Simulation summary

## YScSi2O7 [C2], +2% biaxial strain in the (001) plane, other dimensions held
PBE results
average nearest-neighbour interatomic distance: 1.757 Å
d_min(Si–first shell): 1.652 Å
largest Si–ligand distance in the first coordination shell: 1.659 Å

## Ba2SrZr2SnO9 [P3m1], +2% biaxial strain in the (0001) plane, other dimensions held
PBE results
average nearest-neighbour interatomic distance: 2.285 Å
d_min(Sr–first shell): 2.895 Å
largest Sr–ligand distance in the first coordination shell: 3.028 Å

## GePb3C3Sn [Pm], +2% biaxial (100) strain at constant perpendicular cell length
PBEsol results
average nearest-neighbour interatomic distance: 2.328 Å
d_min(Pb–first shell): 2.273 Å
largest Pb–ligand distance in the first coordination shell: 2.607 Å

## MnPt [P4/mmm], +1.5% shear, axes [100] and [001]
PBE results
average nearest-neighbour interatomic distance: 2.707 Å
d_min(Mn–first shell): 2.707 Å
largest Mn–ligand distance in the first coordination shell: 2.795 Å

## SnSi3C2Ge2 [Pm], +1.6% biaxial strain in the (010) plane, other dimensions held
r²SCAN results
average nearest-neighbour interatomic distance: 2.063 Å
d_min(Sn–first shell): 2.246 Å
largest Sn–ligand distance in the first coordination shell: 2.277 Å

## GeInSbS4 [I-4m2], cell parameters taken from GeBiSbS4
PBEsol results
average nearest-neighbour interatomic distance: 2.631 Å
⟨d⟩ from the In site to its 6 NNs: 2.685 Å

## MoMg2C2F [P-6m2], cell parameters taken from Mg2MoN2F
PBEsol results
average nearest-neighbour interatomic distance: 2.007 Å
⟨d⟩ from the C site to its 6 NNs: 2.134 Å

## orthorhombic SnPd, +2% biaxial (100) strain at constant perpendicular cell length
r²SCAN results
average nearest-neighbour interatomic distance: 2.690 Å
d_min(Pd–first shell): 2.690 Å
largest Pd–ligand distance in the first coordination shell: 3.274 Å

## RuIrSi2 [Pmn21], cell parameters taken from IrNiSi2
PBE results
average nearest-neighbour interatomic distance: 2.392 Å
⟨d⟩ from the Ru site to its 10 NNs: 2.585 Å

## Sr2RuNbO6 [P4/mmm], +2% uniaxial strain along [110], other dimensions held
PBE results
average nearest-neighbour interatomic distance: 2.149 Å
d_min(Sr–first shell): 2.725 Å
largest Sr–ligand distance in the first coordination shell: 2.980 Å

## RuSrO3 [Imma], +3% shear, axes [010] and [100]
PBEsol results
average nearest-neighbour interatomic distance: 2.074 Å
d_min(Sr–first shell): 2.458 Å
largest Sr–ligand distance in the first coordination shell: 2.672 Å

## AlKF4 [I-4m2], +4.5% shear, axes [100] and [001]
PBE results
average nearest-neighbour interatomic distance: 1.881 Å
d_min(F–first shell): 1.703 Å
largest F–ligand distance in the first coordination shell: 1.705 Å

## CuIn2Sn2 [C2/c], -4.5% uniaxial strain along [010], other dimensions held
PBEsol results
average nearest-neighbour interatomic distance: 2.689 Å
d_min(Sn–first shell): 2.685 Å
largest Sn–ligand distance in the first coordination shell: 3.265 Å

## VTiHfN3 [P3m1], +1.6% biaxial (11-20) strain at constant perpendicular cell length
PBE results
remark: doubtful
average nearest-neighbour interatomic distance: 2.157 Å
d_min(V–first shell): 2.121 Å
largest V–ligand distance in the first coordination shell: 2.180 Å

## ordered Cd0.125Zn0.875O [Amm2], cell parameters taken from MgZn7O8
PBEsol results
average nearest-neighbour interatomic distance: 1.956 Å
⟨d⟩ from the Cd site to its 4 NNs: 2.144 Å

## Al2InAs3 [P3m1], cell parameters taken from InAl2Sb3
PBEsol results
average nearest-neighbour interatomic distance: 2.669 Å
⟨d⟩ from the As site to its 4 NNs: 2.722 Å

## TaWNbS6, two-dimensional (2D) nanosheet
PBE results
average nearest-neighbour interatomic distance: 2.450 Å
thickness excluding van der Waals radii: 3.155 Å
lattice parameter a: 3.291 Å
lattice parameter b: 17.12 Å
⟨d⟩ from the Ta site to its 6 NNs: 2.473 Å

## LaCBr, two-dimensional (2D) nanosheet, cell parameters taken from YCBr
PBE results
average nearest-neighbour interatomic distance: 2.279 Å
thickness excluding van der Waals radii: 7.481 Å
average La-site bond length (first coordination sphere): 2.483 Å

## SnSe2, sheet, -1.5% biaxial strain in its plane
PBEsol results
average nearest-neighbour interatomic distance: 2.691 Å
thickness excluding van der Waals radii: 3.211 Å
d_min(Sn–first shell): 2.691 Å
largest Sn–ligand distance in the first coordination shell: 2.691 Å

## Al2BiLaO6 [P-3m1], cell parameters taken from LaYAl2O6
PBE results
average nearest-neighbour interatomic distance: 1.947 Å
⟨d⟩ from the Bi site to its 6 NNs: 2.348 Å

## Ru6LaLuSi4 [P6/mmm], -3% biaxial (0001) strain at constant perpendicular cell length
r²SCAN results
average nearest-neighbour interatomic distance: 2.502 Å
d_min(Si–first shell): 2.371 Å
largest Si–ligand distance in the first coordination shell: 2.404 Å

## AgYF4 [R-3m], cell parameters taken from ScAgF4
PBE results
average nearest-neighbour interatomic distance: 2.241 Å
⟨d⟩ from the Y site to its 8 NNs: 2.230 Å

## Ga3AlCu4O8 [P-3m1], +2.4% biaxial (0001) strain at constant perpendicular cell length
PBE results
average nearest-neighbour interatomic distance: 1.922 Å
d_min(Ga–first shell): 2.038 Å
largest Ga–ligand distance in the first coordination shell: 2.038 Å

## Co2RhRu [Cmmm], +1.6% biaxial (001) strain at constant perpendicular cell length
PBEsol results
average nearest-neighbour interatomic distance: 2.575 Å
d_min(Co–first shell): 2.575 Å
largest Co–ligand distance in the first coordination shell: 2.626 Å